DFT results

perovskite compound CaTiO3, (110) film clamped to the lattice of SrRuO3, space group Pna21 by HSE06 on r2SCAN+rVV10 geometries (remark: not checked against measurements) -> theoretical band gap 4.18 eV
gas-phase reaction Ti(NiPr2)(OMe)3 → Ti(OMe)3 + NiPr2 by a collision-limit estimate on r2SCAN-D4//PBE0-D3(BJ) (remark: not checked against measurements) -> log10 of an upper bound on the high-pressure rate constant in s⁻¹ (200 °C) -10.4, log10 of an upper bound on the high-pressure rate constant in s⁻¹ (300 °C) -4.8, log10 of an upper bound on the high-pressure rate constant in s⁻¹ (400 °C) -0.8
tetragonal (P42/nmc) HfO2 co-doped with La on 6.25% and Sc on 6.25% of the cation sites, with compensating vacancies on 3.12% of the O sites, stress-free, one quasi-random Hf28La2Sc2O62 cell by r2SCAN+rVV10 (remark: this method missed its lab check; the tetragonal cell is distorted, and is tetragonal only on average) -> mean static permittivity (at fixed strain) 34.4, lowest principal static permittivity (at fixed strain) 24.2, middle principal static permittivity (at fixed strain) 32.8, highest principal static permittivity (at fixed strain) 46.2
an extra Mg atom in densified amorphous SiO2, charge +2, Fermi level at mid-gap, mean over cells' lowest sites by HSE06 on r2SCAN geometries (remark: not checked against measurements; the glass is a bond-switching model) -> solution energy (against a free Mg atom) -2.43 eV
polar orthorhombic Hf0.5Zr0.5O2 (space group 29) with cation-site Sr at 3.12% and compensating O vacancies on 1.56% of the O sublattice, (001) film at +1% biaxial strain, one quasi-random Zr16Hf15SrO63 cell by r2SCAN (remark: not checked against measurements) -> lattice constant a 5.331 Å, lattice constant b 5.108 Å, lattice constant c 5.073 Å
gas-phase reaction Hf(MeCp)Et3 → Hf(MeCp)Et2 + Et by PBE0-D3(BJ) -> Hf-C distance to the leaving ligand in the reactant 2.223 Å, total Wiberg-Mayer bond order to the leaving ligand 0.81, relaxed force constant of the bond that breaks 174 N/m, Bader charge on the leaving ligand in the reactant -0.57 e, electronic dissociation energy to unrelaxed fragments 359 kJ/mol
bare Ru(0001), reaction Ru(dmbd)(CO)3 → Ru(dmbd)(CO)2* + CO* (Ru(dmbd)(CO)3 = tricarbonyl(2,3-dimethylbutadiene)ruthenium) at a full inhibitor layer of aniline (bound by aniline → C6H6N* + ½ H2; 1.9 per nm²), less one molecule per cell,, 1.57 nm² cell, gas at 10 Pa by transition-state theory on r2SCAN+rVV10 (remark: not checked against measurements; an upper limit; with estimated vibrations) -> log10 of the net rate per site in s⁻¹, ignoring competing reactions (150 °C) 4.2, log10 of the net rate per site in s⁻¹, ignoring competing reactions (250 °C) 4.1, log10 of the net rate per site in s⁻¹, ignoring competing reactions (350 °C) 4.1
unmodified copper (111), ordered monolayer of the amine C8H19N (R-NH2 → RNH2*, R = octyl), 3.64 molecules per nm², 1 per cell by BEEF-vdW on rev-vdW-DF2 geometries (remark: not checked against measurements) -> reaction energy per molecule (from the uncoated surface and the gas, negative if favourable) -0.69 eV, work function of the uncoated surface 4.99 eV
MoSi2 in I4/mmm, no. 139, Ge_Mo by PBEsol (remark: not checked against measurements; may not be converged with the cell's size) -> formation energy relative to that of Ge's most stable site (extreme Mo-rich limit, where a native defect costs no energy) 8.64 eV, formation energy relative to that of Ge's most stable site (extreme Si-rich limit, where a native defect costs no energy) 0.01 eV, formation energy relative to that of Ge's most stable site (chemical potentials midway between their two extremes) 4.33 eV
amorphous In-Zn oxide (In:Zn = 5:1), Zn atom (bonded to 4 O; 2.25 Å from the defect) at interstitial H (charge +1; as a hydroxyl; nearest metals Zn at 2.2 Å, In at 2.5 Å, In at 2.5 Å, Zn at 2.7 Å and In at 2.8 Å) by HSE06 on r2SCAN geometries (remark: such values missed their lab check; a learned potential made the glass; the sign means little, as η is near 1) -> quadrupole coupling C_Q of ⁶⁷Zn -20.9 MHz
alpha-cristobalite SiO2 (101) surface carrying 4.9 × 10¹⁴ single silanols/cm², band of the rock of SiH2 bonded to I and O (mixed with the twist of SiH2 bonded to I and O; skeletal bend at SiH2 bonded to I and O; one mode per cell) at the reacting site before the step O-SiH2I* + H2O → O-SiH2(OH)* + HI (earlier: SiH2I2 binds at O-H and loses I as HI), 1.6 nm² cell by rev-vdW-DF2 (remark: not checked against measurements) -> infrared intensity (per cell, field normal to the surface) 2.6 km/mol
monoclinic HfO2, N_O–F_O, charge +1, spin 1/2, on the O site with 3 Hf at a mean 2.08 Å and the O site with 3 Hf at a mean 2.08 Å, about C1 symmetry, nucleus: F with 3 Hf at 2.17 to 2.28 Å and 1 O at 2.48 Å, part of the defect, 2.76 Å from the atom with the most spin by HSE06 (remark: this charge is never the stable one; in a test radical the isotropic part was over 25% off the all-electron value) -> principal ¹⁹F hyperfine value (smallest in size) 8.69 MHz, principal ¹⁹F hyperfine value (middle in size) 9.72 MHz, principal ¹⁹F hyperfine value (largest in size) 46.0 MHz, core-polarization part of the isotropic ¹⁹F hyperfine coupling -6.64 MHz
bare W(110) slab, reaction ZrCl4 → ZrCl3* + Cl* at a full inhibitor layer of (dimethylamino)trimethylsilane (bound by SiMe3(NMe2) → SiC5H14N* + ½ H2; 2.0 per nm²), 1.48 nm² cell, gas at 10 Pa by transition-state theory on optB88-vdW//r2SCAN+rVV10 (remark: not checked against measurements; a higher saddle may lie on the way; an unconfirmed saddle; the inhibitors move aside, over an unknown barrier; with estimated vibrations) -> Arrhenius activation energy of the reaction from the adsorbed state (250 °C) 0.27 eV, log10 of the rate constant of the reaction from the adsorbed state in s⁻¹ (250 °C) 10.5, log10 of the reverse rate constant in s⁻¹ (250 °C) 5.2, log10 of the forward rate per site in s⁻¹, ignoring the reverse reaction (250 °C) 4.2
fluorine-passivated α-Al2O3(0001) with 15.3 fluorine atoms per nm², ligand transfer F* + AlCl3 → Cl* + AlFCl2, which hands Cl to a top Al atom (originally bonded to 3 O and 3 F), 1.37 nm² cell by rev-vdW-DF2//r2SCAN+rVV10 (remark: not checked against measurements; a surface atom is also pulled from its site) -> reaction energy (from the separated reactants to the adsorbed products, before desorption) 0.76 eV
fragmentation Ta(CH3O)3(NH3)(a) → Ta(CH3O)3(a) + NH3(a) on (10-11)-oriented ε-TaN with nitrogen termination by RPBE//rev-vdW-DF2 (remark: this method puts whole depositions too far uphill) -> reaction energy (each species adsorbed separately) -1.14 eV
the gas-phase dissociative electron attachment e⁻ + MeCpH → MeCp⁻ + H, parent molecule: 1-methylcyclopentadiene by B2GP-PLYP-D3(BJ)//ωB97X-D3(BJ) (remark: not checked against measurements) -> thermochemical threshold energy at 0 K 1.70 eV